We ran PBEsol on HSE06 geometries on a P vacancy in zinc blende gallium monophosphide (charge +2, spin 1/2, about C3v symmetry, nucleus: Ga with 4 P at 2.35 to 2.39 Å, 3.66 Å from the atom with the most spin, mean of 3 alike) (remark: this charge is never the stable one) and found that its net spin within the atom's Voronoi cell is 0.006 electrons.
We ran scalar-relativistic PBE0 on an isolated pair of neutral Ga and Lu atoms (lowest electronic state found, relative to the separate atoms) (remark: not checked against measurements) and found that its interaction potential at an internuclear distance of 2.4 Å is -1.259 eV.
When the appearance of Br⁺ from gaseous WOBr under electron impact (co-products: WO + 2 e⁻) is calculated with PBE0-D3(BJ)//ωB97X-D3(BJ) (remark: not checked against measurements; a ground state's spin is unsure), the reaction threshold energy from thermochemistry at 0 K is 15.85 eV.
When O3 on 1 ML fcc-site H preadsorbed on Ru(0001) (molecular adsorbate, areal density 0.99 nm⁻²) is calculated with r2SCAN+rVV10 (remark: at best metastable, as a reacted form is lower in r2SCAN+rVV10; a bond of the surface opens), the q_ads (Bader, net) is -0.94 e and the work function change upon adsorption is 0.44 eV.
We ran PBEsol on r2SCAN geometries on dissolved Ag in TaSi2 (P6222) (rich limits set by the pure elements or spontaneous vacancies, ignoring other compounds) (remark: the same calculation in r2SCAN missed its lab check; this route is in doubt) and found that its equilibrium activation energy for diffusion by the Ta vacancy mechanism, relative to its most stable site (Ta-rich limit) is 11.28 eV and its equilibrium Ea for Ta-vacancy-assisted diffusion from the ground-state site, Si-rich is 6.94 eV.
When a Hf atom (in ClHf; bonded to Cl, and to 3 O of the surface) of the adsorbed product of the step O-H* + (O)2HfCl2* → (O)3HfCl* + HCl (earlier: HfCl4 binds at O-H and loses Cl as HCl, then the grafted group loses Cl as HCl to another O-H) on amorphous SiO2 with 4.1 OH per nm² (coverage 0.69 per nm²) is calculated with HSE06 ΔSCF on r2SCAN+rVV10 geometries (remark: its lab check passed, but had no case like this; one small patch, and a learned potential made the glass; the surface is metastable, as it has a lower form; its calibration, in a metal, may not carry over; the product may have lower forms; less sure for a transition metal in a compound), the Hf 4f7/2 XPS peak position on a binding-energy scale zeroed at the adsorbate-free surface's vacuum level and calibrated with one measured line is 23.28 eV.
When Nb on Ni's site in B2 NiAl (Pm-3m) is calculated with PBEsol (remark: not checked against measurements), the hydrostatic strain-induced shift in formation energy at ΔV/V = -1.5% is 192 meV, the hydrostatic strain-induced shift in formation energy at ΔV/V = +1.5% is -185 meV, the ΔEf at -2% biaxial strain in the (001) plane is 82 meV, the ΔEf at +2% biaxial strain in the (001) plane is -256 meV, the change in defect formation energy at -1% strain under uniaxial stress along [100] is 17 meV and the change in defect formation energy at +1% strain under uniaxial stress along [100] is -36 meV.
When an isolated pair of neutral B and As atoms (lowest electronic state found, relative to the separate atoms) is calculated with scalar-relativistic PBE0 (remark: not checked against measurements), the interaction potential at an internuclear distance of 1.4 Å is 1.101 eV, the interaction potential at an internuclear distance of 1.5 Å is -0.828 eV and the interaction potential at an internuclear distance of 1.6 Å is -2.066 eV.
We ran ωB97M-V//ωB97X-D3(BJ) on gaseous Bi(NH2)3 (name: triamidobismuth) and found that its N 2p component of the MO emptied upon vertical ionization is 75 %, its Bi 6p component of the MO emptied upon vertical ionization is 14 %, its Bi 6s component of the MO emptied upon vertical ionization is 7 % and its rms radius of the hole orbital for vertical ionization is 2.1 Å.
When C(ads) on Rh(211) predosed with O to 19.7 atoms per nm² (cell cross-section 1.07 nm^2) is calculated with rev-vdW-DF2 (remark: the surface itself rearranges; the layer rearranges into a higher form than its reference, and a lower one may exist; an adsorbed state may be short-lived; may include a further rebuilding of the surface), the minimum bond length from adsorbed-species carbon to surface rhodium is 1.95 Å.
When the reaction N-AlCl2* + NH3 → N-AlCl(NH2)* + HCl (co-reactant's ligand exchange; following N-H* + AlCl3 → N-AlCl2* + HCl; the grafted Al is bonded to one N and two NH2 of the surface) on β-Si3N4(0001) with mixed NH2 (6.0 per nm²) and NH (6.0 per nm²) termination (periodic surface cell, 1.50 nm²) is calculated with HSE06-D3(BJ)//r2SCAN+rVV10 (remark: not checked against measurements), the E_ads before reaction (negative = bound) is -0.43 eV, the net reaction energy including product desorption, from separated reactants to separated products is 1.28 eV, the best-site reaction energy including product desorption, from separated reactants to separated products (best of the sites found) is 0.97 eV, the pre-desorption reaction energy, from separated reactants to adsorbed products is -0.16 eV and the desorption energy of the gas-phase product is 1.44 eV.
We ran r2SCAN+rVV10 on magnesium and niobium co-doped zinc blende GaN, 4.17 at.% Mg and 2.08 at.% Nb on the cation sublattice (zero stress, one Ga45Mg2NbN48 special quasirandom structure (SQS)) and found that its mean Bader net atomic charge on gallium is 1.65 e, its mean Bader net atomic charge on niobium is 2.37 e, its mean Bader net atomic charge on magnesium is 1.69 e and its mean Bader net atomic charge on nitrogen is -1.67 e.
When an isolated pair of neutral He and Pt atoms (lowest electronic state found, head-on collision, by centre-of-mass energy) is calculated with scalar-relativistic PBE0 (remark: not checked against measurements; lacks spin-orbit coupling, which matters here), the internuclear separation at closest approach for E = 1 eV is 1.480 Å, the internuclear separation at closest approach for E = 3 eV is 1.285 Å, the internuclear separation at closest approach for E = 10 eV is 1.080 Å, the internuclear separation at closest approach for E = 30 eV is 0.882 Å and the internuclear separation at closest approach for E = 100 eV is 0.660 Å.
When an isolated system of one neutral vanadium atom and one neutral indium atom (lowest-energy electronic state found) is calculated with scalar-relativistic r2SCAN, the energy of the second-lowest electron configuration found relative to the lowest at r = 0.35 Å is 0.56 eV, the energy of the second-lowest electron configuration found relative to the lowest at r = 0.4 Å is 0.27 eV, the energy of the second-lowest electron configuration found relative to the lowest at r = 0.45 Å is 0.08 eV, the energy of the second-lowest electron configuration found relative to the lowest at r = 0.5 Å is 0.32 eV, the energy of the second-lowest electron configuration found relative to the lowest at r = 0.8 Å is 0.90 eV and the energy of the second-lowest electron configuration found relative to the lowest at r = 0.9 Å is 0.55 eV.
We ran PBEsol ΔSCF on r2SCAN+rVV10 geometries on a surface Al atom (bonded to 3 O, and to Cl of the adsorbate; 0.7 Å above the adsorbate-free surface's top heavy atom) beside intact adsorbed MoOCl4 on clean α-Al2O3(0001) (surface coverage 0.73 nm⁻²) (remark: its lab check passed, but had no case like this; partly dissociated, with a bond stretched by over 18%; a bond of the surface opens) and found that its Al 2p3/2 binding energy shift relative to the substrate peak is 0.60 eV.
When the gas-phase reaction Ru(C2H5)Cp(CO)2 + B(OH)(OSiH3)2 → Ru(OB(OSiH3)2)Cp(CO)2 + C2H6 (second reactant: a molecular model of boron's hydroxyl; surface modeled: silica) is calculated with PW6B95-D3(BJ)//ωB97X-D3(BJ) (remark: not checked against measurements), the H(TS) − ΣH(isolated starting reactants) at 298 K for step 1 of 2 on the singlet path is 140.8 kJ/mol.
When carborundum (P63mc) (4H phase, strain applied normal to the (0001) plane with in-plane lattice vectors fixed) is calculated with PBEsol, the σ_true (tension, ε = 1.2%) is 6.37 GPa, the σ_true (tension, ε = 3%) is 15.3 GPa, the σ_true (tension, ε = 6%) is 28.1 GPa, the σ_true (tension, ε = 9%) is 38.1 GPa, the σ_true (tension, ε = 12%) is 44.9 GPa and the σ_true (tension, ε = 15%) is 47.7 GPa.
When SiI3N(C(CH3)(NCH3))(CH3) adsorbed on Ru/Si-terminated CsCl-type RuSi(110) is calculated with r2SCAN+rVV10//rev-vdW-DF2 (remark: the same calculation in rev-vdW-DF2 missed its lab check on binding energies; a lower, chelated state may have been missed), the free energy of adsorption with harmonic vibrational contributions at 200 °C and 10 Pa is 0.32 eV, the free energy of adsorption with harmonic vibrational contributions at 300 °C and 10 Pa is 0.65 eV and the free energy of adsorption with harmonic vibrational contributions at 400 °C and 10 Pa is 0.99 eV.
When an O atom (bonded to 2 In, 1 Ga and 1 Zn; 2.92 Å from the defect) at interstitial H (charge -1; as a hydroxyl; nearest metals Zn at 2.4 Å, In at 2.5 Å, In at 2.5 Å, In at 2.6 Å and In at 2.9 Å) in amorphous indium gallium zinc oxide with an atomic ratio of In:Ga:Zn = 2:3:1 is calculated with r2SCAN (remark: not checked against measurements; a learned potential made the glass; metals trap two of the electrons, and in HSE06 such forms are almost never as stable as charge +1; includes a lasting rearrangement of the glass; without the cell's charged background, about 0.2 eV higher per unit of positive charge; with the core hole its sign may differ), the O 1s XPS binding energy shift (initial-state approximation) referenced to the mean of all O sites in the defect-free film is -0.11 eV and the initial-state O 1s core-level shift (CLS) from the same atom's binding energy in the pristine structure is -0.05 eV.
We ran DLPNO-CCSD(T)/CBS//B3LYP-D4 plus ωB97M-V/SMD solvation on Si–O bond cleavage in the silicon oxynitride cluster model Si(NH2)(OH)2-OSiH3 by HF in aqueous solution (3 additional explicit H₂O, etchant at 1 mol L⁻¹, associative reaction path) (remark: this method missed its lab check; the change with temperature is unreliable; probably overstates the barrier, as another protonated group would leave first) and found that its log10(k_Eyring/s⁻¹) per bond at 80 °C with 1 mol/L etchant is -0.8.
When a free-standing HfO2 slab (parent phase: polar orthorhombic Pca21, orientation: (111), cation layers: 4) (polar axis along c, clean surfaces) is calculated with r2SCAN+rVV10 (remark: not checked against measurements; includes the effect of the field from its faces' net charge), the surface excess energy per unit area relative to the parent crystal, averaged over both sides is 1.723 J m⁻² and the ΔE_tot w.r.t. the bulk P21/c phase is 648.6 meV per cation.
When the reaction Ti(CH3CH(CH3)O)4* + H* → Ti(CH3CH(CH3)O)3* + CH3CH(CH3)OH* on Al-terminated γ-TiAl(110) is calculated with harmonic transition-state theory on RPBE//rev-vdW-DF2, the log10 k_fwd (s⁻¹ per site, unit coverages) at 200 °C is -2.8, the log10 k_fwd (s⁻¹ per site, unit coverages) at 300 °C is 0.3, the log10 k_fwd (s⁻¹ per site, unit coverages) at 400 °C is 2.5 and the log₁₀(k_−1/s⁻¹), reverse step, per site with θ = 1 for each reacting adsorbate, T = 300 °C is 1.8.
When gaseous TaFCl2 (name: dichlorofluorotantalum) is calculated with binary-encounter-Bethe (BEB) theory on Hartree-Fock orbitals with an ωB97M-V threshold (remark: not checked against measurements; Hartree-Fock's electronic state may differ from DFT's; a ground state's spin is unsure; spin-contaminated), the peak electron-impact total ionization cross section (TICS) is 11.3 Å² and the electron kinetic energy at the ionisation cross-section peak (E_peak) is 74 eV.
When an O atom (bonded to 3 In at 2.05 to 2.14 Å) in amorphous ternary oxide containing indium and zinc in a mole ratio of 5 to 1 (melt-quench model no. 2, without defects) is calculated with HSE06 on r2SCAN geometries (remark: such values missed their lab check; a learned potential made the glass), the ¹⁷O quadrupole coupling constant (C_Q) is 5.47 MHz.